Simulation summary

| Compound | System | Functional | Remark | Result |
|---|---|---|---|---|
| an adlayer of atomic O on Ru(10-15) | 1.35 nm² cell | r²SCAN+rVV10//rev-vdW-DF2 | the surface itself rearranges; lies above a mixture of thinner and denser layers in rev-vdW-DF2 | ΔEf per adsorbate at 20.7 nm^-2 vs. O2(g), mean -1.86 eV |
| atomic P overlayer on the Al-Co co-terminated (110) face of CoAl | periodic surface cell of 0.91 square nanometres | RPBE//rev-vdW-DF2 | not checked against measurements; may include the slab's own magnetism | E_f per adsorbate at 5.5 nm⁻² (average, referenced to PH3(g) and H2(g)) -1.07 eV |
| an adlayer of atomic H on Al-terminated Al3Ti(110) | 1.4 nm² cell | r²SCAN+rVV10//rev-vdW-DF2 | not checked against measurements; the surface itself rearranges | ΔEf per adsorbate at 23.6 nm^-2 vs. H2(g), mean -0.10 eV |
| adsorbed CH3O on the Ni/Si-terminated (111) surface of NiSi | periodic surface cell of 1.16 square nanometres | rev-vdW-DF2 | not checked against measurements; the surface itself rearranges; at best metastable in rev-vdW-DF2; may be far too high, as forms that rebuild the surface were set aside | average formation energy per adsorbate at a coverage of 12.1 nm⁻², relative to gas-phase CH4, H2O and H2 0.89 eV |
| adlayer of Cp on Si-terminated C54-TiSi2(111) | periodic surface cell of 1.82 square nanometres | RPBE//rev-vdW-DF2 | not checked against measurements | E_f per adsorbate at 0.6 nm⁻² (average, referenced to CH4(g) and H2(g)) 6.81 eV; E_f per adsorbate at 1.1 nm⁻² (average, referenced to CH4(g) and H2(g)) 6.84 eV; E_f per adsorbate at 2.2 nm⁻² (average, referenced to CH4(g) and H2(g)) 6.89 eV; E_f per adsorbate at 3.3 nm⁻² (average, referenced to CH4(g) and H2(g)) 7.10 eV; E_f per adsorbate at 3.9 nm⁻² (average, referenced to CH4(g) and H2(g)) 7.18 eV; E_f per adsorbate at 4.4 nm⁻² (average, referenced to CH4(g) and H2(g)) 7.26 eV |
| adlayer of Cp on Si-terminated hexagonal MoSi2(10-11) | periodic surface cell of 1.78 square nanometres | RPBE//rev-vdW-DF2 | not checked against measurements | E_f per adsorbate at 0.6 nm⁻² (average, referenced to CH4(g) and H2(g)) 6.69 eV; E_f per adsorbate at 1.7 nm⁻² (average, referenced to CH4(g) and H2(g)) 7.07 eV |
| adsorbed NH2 on the Co/Si-terminated (110) surface of CoSi2 | periodic surface cell of 1.21 square nanometres | r²SCAN+rVV10//rev-vdW-DF2 | not checked against measurements | E_f per adsorbate at 13.2 nm⁻² (average, referenced to NH3(g) and H2(g)) -0.44 eV |
| NH2* on Si-terminated tetragonal WSi2(112) | periodic surface cell of 1.24 square nanometres | rev-vdW-DF2 | not checked against measurements; the surface itself rearranges | E_f per adsorbate at 4.8 nm⁻² (average, referenced to NH3(g) and H2(g)) -0.93 eV; E_f per adsorbate at 6.4 nm⁻² (average, referenced to NH3(g) and H2(g)) -0.88 eV; E_f per adsorbate at 7.2 nm⁻² (average, referenced to NH3(g) and H2(g)) -0.84 eV; E_f per adsorbate at 9.6 nm⁻² (average, referenced to NH3(g) and H2(g)) -0.73 eV; E_f per adsorbate at 11.3 nm⁻² (average, referenced to NH3(g) and H2(g)) -0.64 eV; E_f per adsorbate at 12.9 nm⁻² (average, referenced to NH3(g) and H2(g)) -0.55 eV |